{"formula": "amorphous SiO2 with 4.1 OH per nm²", "case": "reaction O-H* + Mn(iPr-amd)2 → O-Mn(iPr-amd)* + HiPr-amd (Mn(iPr-amd)2 = bis(N,N'-diisopropylacetamidinato)manganese) at a full inhibitor layer of (dimethylamino)trimethylsilane (bound by SiMe3(NMe2) + H* → SiC3H9* + C2H7N; 2.8 per nm²), less one molecule per cell,, 1.45 nm² cell, gas at 10 Pa", "xc": "transition-state theory on optB88-vdW//r²SCAN+rVV10", "remark": "not checked against measurements; crowded by its periodic images; one patch of a glass that a learned potential made; the slab has a lower form; with estimated vibrations", "Arrhenius activation energy of the reaction from the adsorbed state at 250 °C [eV]": 0.59, "log10 k_fwd (k_fwd in s⁻¹, adsorbed reactant) at 250 °C": 4.6}
{"formula": "amorphous Si3N4 with 4.3×10¹⁴ cm⁻² NH2 and 4.3×10¹⁴ cm⁻² NH", "case": "reaction N-H* + Hf(NMe2)4 → N-Hf(NMe2)3* + HNMe2 (Hf(NMe2)4 = tetrakis(dimethylamido)hafnium) at a full inhibitor layer of (3-aminopropyl)triethoxysilane (bound by APTES → SiC9H22NO3* + H*; 1.7 per nm²), less one molecule per cell,, 1.16 nm² supercell, gas pressure 10 Pa", "xc": "transition-state theory on HSE06-D3(BJ)//r²SCAN+rVV10", "remark": "not checked against measurements; its edge-sharing tetrahedra may be unusually reactive; one patch of a glass that a learned potential made; the slab has a lower form; with estimated vibrations", "Arrhenius activation energy of the reaction from the adsorbed state at 250 °C [eV]": 0.27, "log10 k_fwd (k_fwd in s⁻¹, adsorbed reactant) at 250 °C": 10.5, "log10(k_−1/s⁻¹) for the reverse step at 250 °C": 10.4, "log10 of the reaction probability at 250 °C": -5.4}
{"formula": "bare Cu(111)", "case": "reaction RuO4 → RuO3* + O* at a full inhibitor layer of isopropanol (bound by iPrOH → C3H7O* + ½ H2; 3.4 per nm²), less one molecule per cell,, 1.48 nm² cell, gas at 10 Pa", "xc": "transition-state theory on rev-vdW-DF2//r²SCAN+rVV10", "remark": "not checked against measurements; its electronic state is in doubt; with estimated vibrations", "Arrhenius activation energy of the reaction from the adsorbed state at 250 °C [eV]": 0.68, "log10 k_fwd (k_fwd in s⁻¹, adsorbed reactant) at 250 °C": 6.7, "log10(k_−1/s⁻¹) for the reverse step at 250 °C": 9.4, "log₁₀ of the forward reaction rate per surface site (s⁻¹) at 250 °C, back reaction ignored": 4.3}
{"formula": "amorphous HfO2 with 6.7 OH/nm²", "case": "reaction Hf(NO3)4 → Hf(NO3)3* + NO3* at a full inhibitor layer of (dimethylamino)trimethylsilane (bound by SiMe3(NMe2) + H* → SiC3H9* + C2H7N; 2.5 per nm²), 1.19 nm² supercell, gas pressure 10 Pa", "xc": "transition-state theory on rev-vdW-DF2//r²SCAN+rVV10", "remark": "not checked against measurements; from a constrained structure, not a true saddle; one patch of a glass that a learned potential made; the top may be a constrained point on the way into the layer; the top of the way in, as none of the reaction's own was located; with estimated vibrations", "Arrhenius activation energy of the reaction from the adsorbed state at 250 °C [eV]": 0.80, "log10 k_fwd (k_fwd in s⁻¹, adsorbed reactant) at 250 °C": 2.4, "log10(k_−1/s⁻¹) for the reverse step at 250 °C": 6.2, "log₁₀ of the forward reaction rate per surface site (s⁻¹) at 250 °C, back reaction ignored": -6.9}
{"formula": "amorphous MoO3 with an OH density of 4.1 nm⁻², as a model of native Mo oxide", "case": "reaction O-H* + Ru(tmm)(CO)3 → O-Ru(CO)3(tmm·H)* (Ru(tmm)(CO)3 = tricarbonyl(trimethylenemethane)ruthenium) at a full inhibitor layer of pyridine (bound by pyridine → C5H4N* + H*; 2.0 per nm²), less one molecule per cell,, 1.46 nm² supercell, gas pressure 10 Pa", "xc": "transition-state theory on rev-vdW-DF2//r²SCAN+rVV10", "remark": "not checked against measurements; a structure isn't fully relaxed; from a constrained structure, not a true saddle; one patch of a glass that a learned potential made; with estimated vibrations", "Arrhenius activation energy of the reaction from the adsorbed state at 250 °C [eV]": 0.67, "log10 k_fwd (k_fwd in s⁻¹, adsorbed reactant) at 250 °C": 6.7, "log10(k_−1/s⁻¹) for the reverse step at 250 °C": 5.6, "log₁₀ of the forward reaction rate per surface site (s⁻¹) at 250 °C, back reaction ignored": -1.4}
{"formula": "bare TiN(100)", "case": "reaction SiH3(NSi2H6) → SiH3* + NSi2H6* at a full inhibitor layer of aniline (bound by aniline → C6H6N* + ½ H2; 4.5 per nm²), less one molecule per cell,, 1.78 nm² cell, gas at 10 Pa", "xc": "transition-state theory on rev-vdW-DF2//r²SCAN+rVV10", "remark": "not checked against measurements; from a constrained structure, not a true saddle; the top may be a constrained point on the way into the layer; with estimated vibrations", "Arrhenius activation energy of the reaction from the adsorbed state at 250 °C [eV]": 0.82, "log10 k_fwd (k_fwd in s⁻¹, adsorbed reactant) at 250 °C": 8.1, "log10(k_−1/s⁻¹) for the reverse step at 250 °C": 11.9, "log₁₀ of the forward reaction rate per surface site (s⁻¹) at 250 °C, back reaction ignored": 2.3}
{"formula": "bare Ru(0001)", "case": "reaction [C8H18O3P]H* + Ru(EtCp)2 → [C8H18O3P]Ru(EtCp)* + EtCpH (Ru(EtCp)2 = bis(ethylcyclopentadienyl)ruthenium) at a full inhibitor layer of octylphosphonic acid (bound by OctPO3H2 → PC8H18O3* + ½ H2; 5.7 per nm²), 1.57 nm² cell, gas at 10 Pa", "xc": "transition-state theory on optB88-vdW//r²SCAN+rVV10", "remark": "not checked against measurements; a lower path may exist; an inhibitor lifts off the surface, over an unknown barrier; from a constrained structure, not a true saddle; with estimated vibrations", "Arrhenius activation energy of the reaction from the adsorbed state at 250 °C [eV]": 11.66, "log10 k_fwd (k_fwd in s⁻¹, adsorbed reactant) at 250 °C": -99.5, "log10 of the reaction probability at 250 °C": -112.6}
{"formula": "bare Si-Co-Si-terminated CoSi2(111) surface", "case": "reaction [C6H5N]H* + HfCl4 → [C6H5N]HfCl3* + HCl at a full inhibitor layer of aniline (bound by aniline → C6H6N* + H*; 3.6 per nm²), 1.10 nm² supercell, gas pressure 10 Pa", "xc": "transition-state theory on optB88-vdW//r²SCAN+rVV10", "remark": "not checked against measurements; from a constrained structure, not a true saddle; the true top may be higher; with estimated vibrations", "Arrhenius activation energy of the reaction from the adsorbed state at 250 °C [eV]": 1.56, "log10 k_fwd (k_fwd in s⁻¹, adsorbed reactant) at 250 °C": -1.9, "log10 of the reaction probability at 250 °C": -12.9}
{"formula": "(2×1) oxygen-covered W(110) surface (½ ML in threefold sites)", "case": "reaction [C4H9S]* + MoCl5 → Cl* + [C4H9S]MoCl4 at a full inhibitor layer of butanethiol (bound by BuSH → C4H9S* + ½ H2; 5.3 per nm²), 1.70 nm² supercell, gas pressure 10 Pa", "xc": "transition-state theory on r²SCAN+rVV10", "remark": "not checked against measurements; a higher saddle may lie on the way; an inhibitor lifts off the surface, over an unknown barrier; each molecule is taken to wait as the bound ion; from a constrained structure, not a true saddle; the adsorbed precursor is ionized, so this holds only at about one per cell; with estimated vibrations", "Arrhenius activation energy of the reaction from the adsorbed state at 400 °C [eV]": 1.58, "log10(ν / s⁻¹) of the reaction out of the adsorbed state at 400 °C": 12.4, "log10 k_fwd (k_fwd in s⁻¹, adsorbed reactant) at 400 °C": 0.6}
{"formula": "Cu2O(100) with 5.6 bridging OH per nm² (a model of copper's native oxide), carrying the product of O-H* + CoCp2 → O-Co(C5H5)* + CpH", "case": "reaction Co(C5H5)* + H2 → CoH(C5H5)* + H* (with that H on an atom that held the fragment), 1.43 nm² supercell, gas pressure 10 Pa", "xc": "transition-state theory on HSE06-D3(BJ)//r²SCAN+rVV10", "remark": "not checked against measurements; a bond of the adsorbed molecule is much longer than in the gas; a spin crossing wasn't calculated; the precursor's own reaction is doubtful", "Arrhenius activation energy of the reaction from the adsorbed state at 250 °C [eV]": 0.35, "log10 k_fwd (k_fwd in s⁻¹, adsorbed reactant) at 250 °C": 9.6, "log₁₀ of the forward reaction rate per surface site (s⁻¹) at 250 °C, back reaction ignored": -5.7}
{"formula": "bare Mo(110)", "case": "reaction MoF6 → MoF5* + F* at a full inhibitor layer of butanal (bound by butanal → C4H7O* + ½ H2; 5.9 per nm²), 1.54 nm² cell, gas at 10 Pa", "xc": "transition-state theory on optB88-vdW//r²SCAN+rVV10", "remark": "not checked against measurements; each molecule is taken to wait as the bound ion; from a constrained structure, not a true saddle; the adsorbed precursor is ionized, so this holds only at about one per cell; the inhibitors move aside, over an unknown barrier; the top may be a constrained point on the way into the layer; with estimated vibrations", "Arrhenius activation energy of the reaction from the adsorbed state at 400 °C [eV]": 1.38, "log10 k_fwd (k_fwd in s⁻¹, adsorbed reactant) at 400 °C": 1.9, "log₁₀ of the forward reaction rate per surface site (s⁻¹) at 400 °C, back reaction ignored": 1.2}
{"formula": "hydroxylated rutile SnO2 (110) slab with 4.7 terminal OH/nm² and 4.7 bridging OH/nm²", "case": "reaction Mo(CO)6 → Mo(CO)5* + CO, 1.29 nm² supercell, gas pressure 10 Pa", "xc": "transition-state theory on HSE06-D3(BJ)//r²SCAN+rVV10", "remark": "r2SCAN+rVV10 missed its lab check on sticking probabilities; sensitive to the slab's thickness", "Arrhenius activation energy of the reaction from the adsorbed state at 250 °C [eV]": 1.29, "log10 k_fwd (k_fwd in s⁻¹, adsorbed reactant) at 250 °C": 0.7, "log10(k_−1/s⁻¹) for the reverse step at 250 °C": 8.3, "log10 of the reaction probability at 250 °C": -12.1}
{"formula": "Si0.5Ge0.5(100)-(2×1), with one H on each dimer atom", "case": "reaction Ge-H* + MoO2Cl2 → Ge-Cl* + MoHO2Cl, 1.22 nm² cell, gas at 10 Pa", "xc": "transition-state theory on rev-vdW-DF2//r²SCAN+rVV10", "remark": "this method missed its lab check on sticking probabilities; one random arrangement of the alloy", "Arrhenius activation energy of the reaction from the adsorbed state at 250 °C [eV]": 0.76, "log10 k_fwd (k_fwd in s⁻¹, adsorbed reactant) at 250 °C": 4.9, "log10(k_−1/s⁻¹) for the reverse step at 250 °C": 10.5, "log10 of the reaction probability at 250 °C": -9.0}
{"formula": "amorphous WO3 with 4.1 OH per nm² (a model of tungsten's native oxide), carrying the product of O-H* + Mo(NtBu)2(NMe2)2 → O-Mo(NtBu)2(NMe2)* + HNMe2", "case": "reaction Mo(NtBu)2(NMe2)* + H2 → MoH(NtBu)2* + HNMe2, 1.46 nm² cell, gas at 10 Pa", "xc": "transition-state theory on optB88-vdW//r²SCAN+rVV10", "remark": "not checked against measurements; one patch of a glass that a learned potential made; the precursor's own reaction is doubtful", "Arrhenius activation energy of the reaction from the adsorbed state at 250 °C [eV]": 1.40, "log10 k_fwd (k_fwd in s⁻¹, adsorbed reactant) at 250 °C": -2.6, "log10(k_−1/s⁻¹) for the reverse step at 250 °C": 1.9, "Arrhenius activation energy of the gaseous product's desorption step, 250 °C [eV]": 0.68, "250 °C desorption rate constant of the gaseous product, as log10(k/s⁻¹)": 11.0, "log10 of the reaction probability at 250 °C": -15.4}
{"formula": "amorphous Al2O3 with 7.2 OH/nm²", "case": "reaction [C8H11O2Si]* + Mo(CO)6 → [C8H11O2Si]Mo(CO)5* + CO at a full inhibitor layer of trimethoxy(phenyl)silane (bound by SiPh(OMe)3 + H* → SiC8H11O2* + CH4O; 1.8 per nm²), 1.11 nm² supercell, gas pressure 10 Pa", "xc": "transition-state theory on r²SCAN+rVV10", "remark": "not checked against measurements; one patch of a glass that a learned potential made; the slab has a lower form; with estimated vibrations", "Arrhenius activation energy of the reaction from the adsorbed state at 250 °C [eV]": 1.29, "log10(ν / s⁻¹) of the reaction out of the adsorbed state at 250 °C": 12.9, "log10 k_fwd (k_fwd in s⁻¹, adsorbed reactant) at 250 °C": 0.4, "log10(k_−1/s⁻¹) for the reverse step at 250 °C": 8.1, "log10 of the reaction probability at 250 °C": -11.2}
{"formula": "bare C54-TiSi2(001)", "case": "reaction C6H9* + H2 → hexyne + H* at a full inhibitor layer of 3-hexyne (bound by hexyne → C6H9* + H*; 2.6 per nm²), 1.57 nm² cell, gas at 10 Pa", "xc": "transition-state theory on rev-vdW-DF2//r²SCAN+rVV10", "remark": "r2SCAN+rVV10 missed its lab check on layers' densities and losses; the slab has a lower form", "Arrhenius activation energy of the reaction from the adsorbed state at 250 °C [eV]": 0.64, "log10 k_fwd (k_fwd in s⁻¹, adsorbed reactant) at 250 °C": 6.4, "log10 of the reaction probability at 250 °C": -13.3}
{"formula": "bare TaN(100) (cubic, distorted)", "case": "reaction Hf(NEtMe)4 → Hf(NEtMe)3* + NEtMe* (Hf(NEtMe)4 = tetrakis(ethylmethylamido)hafnium), 1.54 nm² supercell, gas pressure 10 Pa", "xc": "transition-state theory on optB88-vdW//r²SCAN+rVV10", "remark": "r2SCAN+rVV10 missed its lab check on sticking probabilities; a structure isn't fully relaxed; an approximate top, which may be no true saddle; its electronic state is in doubt; the ideal slab's distortion is peculiar to this cell", "Arrhenius activation energy of the reaction from the adsorbed state at 250 °C [eV]": 0.47, "log10 k_fwd (k_fwd in s⁻¹, adsorbed reactant) at 250 °C": 8.3, "log10(k_−1/s⁻¹) for the reverse step at 250 °C": 3.9, "log10 of the reaction probability at 250 °C": 0.0}
{"formula": "a-Si2N2O with mixed termination (1.7 NH2 + 3.4 OH + 3.4 NH per nm²)", "case": "reaction O-H* + Ru(PhEt)(Et-chd) → O-Ru(PhEt)(Et-chd·H)* (Ru(PhEt)(Et-chd) = (1-ethyl-1,4-cyclohexadiene)(ethylbenzene)ruthenium), 1.18 nm² supercell, gas pressure 10 Pa", "xc": "transition-state theory on optB88-vdW//r²SCAN+rVV10", "remark": "r2SCAN+rVV10 missed its lab check on sticking probabilities; a lower path may exist; its edge-sharing tetrahedra may be unusually reactive; one patch of a glass that a learned potential made; the slab has a lower form", "Arrhenius activation energy of the reaction from the adsorbed state at 250 °C [eV]": 1.50, "log10 k_fwd (k_fwd in s⁻¹, adsorbed reactant) at 250 °C": -2.3, "log10(k_−1/s⁻¹) for the reverse step at 250 °C": 4.8, "log₁₀ of the forward reaction rate per surface site (s⁻¹) at 250 °C, back reaction ignored": -6.2}
{"formula": "AlN(0001), with NH2 on three in four of the top Al atoms and NH3 on the rest, carrying the product of N-H* + MoCp2H2 → N-MoH2(C5H5)* + CpH", "case": "reaction MoH2(C5H5)* + H2 → MoH3* + CpH, 1.00 nm² supercell, gas pressure 10 Pa", "xc": "transition-state theory on r²SCAN+rVV10", "remark": "not checked against measurements; a higher saddle may lie on the way; a spin crossing wasn't calculated; the polar slab has an unscreened field; the precursor's own reaction is doubtful", "Arrhenius activation energy of the reaction from the adsorbed state at 250 °C [eV]": 1.27, "log10(ν / s⁻¹) of the reaction out of the adsorbed state at 250 °C": 9.9, "log10 k_fwd (k_fwd in s⁻¹, adsorbed reactant) at 250 °C": -2.4, "log10(k_−1/s⁻¹) for the reverse step at 250 °C": 1.1, "log₁₀ of the forward reaction rate per surface site (s⁻¹) at 250 °C, back reaction ignored": -10.2}
{"formula": "hydroxylated monoclinic ZrO2(-111), with 4.5 bridging OH per nm², carrying the product of O-H* + Ru(dmpd)2 → O-Ru(dmpd)* + Hdmpd", "case": "reaction Ru(dmpd)* + H2 → RuH(dmpd)* + H* (with that H on an atom that held the fragment), 1.33 nm² supercell, gas pressure 10 Pa", "xc": "transition-state theory on HSE06-D3(BJ)//r²SCAN+rVV10", "remark": "not checked against measurements; includes a rearrangement of the surface; the precursor's own reaction is doubtful", "Arrhenius activation energy of the reaction from the adsorbed state at 250 °C [eV]": 0.86, "log10 k_fwd (k_fwd in s⁻¹, adsorbed reactant) at 250 °C": 5.5, "log₁₀ of the forward reaction rate per surface site (s⁻¹) at 250 °C, back reaction ignored": -1.0}
{"formula": "pristine Pt(111)", "case": "reaction [C4H10O3P]* + Ru(tmm)(CO)3 → [C4H10O3P]Ru(tmm)(CO)2* + CO (Ru(tmm)(CO)3 = tricarbonyl(trimethylenemethane)ruthenium) at a full inhibitor layer of butylphosphonic acid (bound by BuPO3H2 → PC4H10O3* + ½ H2; 4.8 per nm²), 1.67 nm² supercell, gas pressure 10 Pa", "xc": "transition-state theory on r²SCAN+rVV10", "remark": "not checked against measurements; an unconfirmed saddle; with estimated vibrations", "Arrhenius activation energy of the reaction from the adsorbed state at 250 °C [eV]": 1.60, "log10(ν / s⁻¹) of the reaction out of the adsorbed state at 250 °C": 11.8, "log10 k_fwd (k_fwd in s⁻¹, adsorbed reactant) at 250 °C": -3.7, "log10(k_−1/s⁻¹) for the reverse step at 250 °C": 10.7, "log10 of the reaction probability at 250 °C": -18.8}